{"formula": "gaseous Co(CO)(NO)(PF3)⁺", "case": "doublet, cation of: carbonyl(nitrosyl)(trifluorophosphine)cobalt", "xc": "ωB97X-D3(BJ)", "Hirshfeld spin population on the nitrosyl ligand": -0.79, "Hirshfeld spin population on the trifluorophosphine ligand": 0.02}
{"formula": "gaseous Co(CO)(NO)(PH3)⁻", "case": "doublet, anion of: carbonyl(nitrosyl)(phosphine)cobalt", "xc": "ωB97X-D3(BJ)", "Hirshfeld spin population on the nitrosyl ligand": 1.33, "Hirshfeld spin population on the PH₃ ligand": 0.11}
{"formula": "gaseous Co(CO)(NO)(N2)⁺", "case": "doublet, cation of: carbonyl(dinitrogen)(nitrosyl)cobalt", "xc": "ωB97X-D3(BJ)", "Hirshfeld spin population on the nitrosyl ligand": -0.82, "Hirshfeld spin population on the dinitrogen ligand": 0.02}